Q: What does r²SCAN give for KPdF₆ (R-3)?
A: The crystallographic density Dx is 3.85 g/cm³, the decomposition energy (negative if stable) is -14 meV atom⁻¹, the cohesive energy (E_coh) is 3.06 eV atom⁻¹ and the total DOS at the Fermi energy is 0.56 per eV per atom.

Q: What does r²SCAN+U+rVV10 give for Co₂O(SO₄) (I4₁/amd)?
A: The crystallographic density Dx is 4.25 g/cm³ and the decomposition energy (negative if stable) is 54 meV atom⁻¹.

Task: estimate the r²SCAN+rVV10 result for AgPdF₆ (P-1) (remark: the magnetic order is undecided).
Answer: net spin moment 0.00 μB per atom

Q: What does r²SCAN+D4 give for PI₄Br (R3m)?
A: The crystallographic density Dx is 3.65 g/cm³ and the decomposition energy (negative if stable) is 5 meV atom⁻¹.

Q: What does GGA-PBE give for Sb₄Se₃ (R-3m)?
A: The mean atomic volume is 29.4 Å^3/atom.

Task: estimate the r²SCAN result for NpRh₂Al (I4/mmm).
Answer: max. atomic moment 3.20 μB, μ_0M_s 0.00 T, magnitude of the spin polarisation P at the Fermi energy 0.0 % and energetic preference for ferromagnetism over the lowest-lying alternative ordering -25 meV per magnetic atom

Q: What does rev-vdW-DF2 give for TiSCl (P-3m1) (remark: the magnetic order is undecided)?
A: The net spin moment is 0.28 μB per atom.

Task: estimate the r²SCAN result for Cs₂SnS₂ (C2/m).
Answer: net spin moment 0.00 μB per atom

Q: What does r²SCAN give for YPtGa₂ (Cmcm)?
A: The crystallographic density Dx is 9.60 g/cm³, the decomposition energy (negative if stable) is -38 meV atom⁻¹, the cohesive energy (E_coh) is 4.89 eV atom⁻¹ and the total DOS at the Fermi energy is 0.35 per eV per atom.

Q: What does r²SCAN give for LuRh₄B₄ (P4₂/nmc)?
A: The crystallographic density Dx is 10.14 g/cm³, the cohesive energy (E_coh) is 6.27 eV atom⁻¹ and the total DOS at the Fermi energy is 0.44 per eV per atom.

Q: What does r²SCAN give for Li6CaHfO6 (R3)?
A: The crystallographic density Dx is 4.13 g/cm³, the decomposition energy (negative if stable) is 59 meV atom⁻¹ and the cohesive energy (E_coh) is 5.05 eV atom⁻¹.

Q: What does HSE give for Cs₂Sn₄Se₉ (P1)?
A: The calculated Eg is 1.60 eV.

Task: estimate the r²SCAN result for MgSnP2 (Pna21).
Answer: crystallographic density Dx 3.40 g/cm³, decomposition energy (negative if stable) -8 meV atom⁻¹ and cohesive energy (E_coh) 3.35 eV atom⁻¹

Q: What does GGA-PBE give for Lu₂IrPt (Fm-3m)?
A: The formation energy from the elements is -1.05 eV atom⁻¹.

Task: estimate the r²SCAN result for HfCoCuGa (P3m1).
Answer: net spin moment 0.27 μB per atom

Q: What does r²SCAN give for K2LiNi3O8 (R-3m)?
A: The max. atomic moment is 0.13 μB, the μ_0M_s is 0.07 T, the magnitude of the spin polarisation P at the Fermi energy is 100 % and the energetic preference for ferromagnetism over the lowest-lying alternative ordering is 11 meV per magnetic atom.